calcium palladium oxide CaPdO3 in P6322, no. 182, neutral Ca self-interstitial, supercell size: 30 atoms | r²SCAN+SOC | total spin magnetic moment of the cell: 1.997 μB | maximum spin magnetic moment on a single atom: 0.392 μB | largest absolute orbital contribution to an atom's magnetic moment: 0.030 μB
Ag-Cu compound Ag7Cu2 in P-1, no. 2, (001) face, 12.0 Å slab | hybrid DFT (HSE06) (remark: doubtful: it includes the strain energy of another functional's geometry) | surface energy: 1.0 J/m^2
Pd-Au-Ag compound Pd2Au2Ag3 in C2/m, no. 12, (001) face, 12.5 Å slab | hybrid DFT (HSE06) | calculated electronic band gap: 0.0 eV
VMoN2 in P-6m2 | r²SCAN+SOC | DOS within ~0.4 eV of EF: 0.448 states/eV per atom
vanadium nickel germanide VNiGe in P21/m, no. 11, (010) face, 12.1 Å slab | DFT (PBEsol) | DOS within ~0.2 eV of EF: 0.777 states/eV per atom
Pt-Ag-In compound Pt6AgIn in P4/mmm, no. 123, Li substitutional on Ag, 1 of 4 replaced | DFT (PBEsol) | substitution energy E_sub: -1.5 eV
MgMnIn4Se8 in R3m, P substituting for Se (next to 4 In), 1 in 16 | DFT (r2SCAN) (remark: not the ground state) | lattice parameter a: 7.993 Å | c lattice constant: 19.41 Å | mean dopant-site bond length (CN = 4): 2.584 Å | relative change in mean atomic volume: -1.137 %
Pd3Te2Se2 in Cm, no. 8 | HISS | volume: 21 Å³/atom
lead cadmium sulfide PbCdS2 in P1, no. 1, neutral S antisite on the Pb site (site 3 of 3), relative to the pure elements, supercell of 24 atoms | hybrid DFT (HSE06) (remark: doubtful: it includes the strain energy of another functional's geometry) | formation energy: 2.0 eV
ScZrRuFe in F-43m, (110) surface, 6.7 Å film | DFT (r2SCAN) (remark: doubtful: it includes the strain energy of another functional's geometry) | surface energy: 1.9 J/m^2
zirconium sulfide ZrS2 in R-3m, no. 166, two-dimensional structure, 1-layer-thick film | DFT (LDA) | average electron effective mass: 0.44 m₀
niobium indium gallium carbide Nb4InGaC2 in P-6m2, no. 187 | rev-vdW-DF2 | DOS within ~0.4 eV of EF: 0.425 states/eV per atom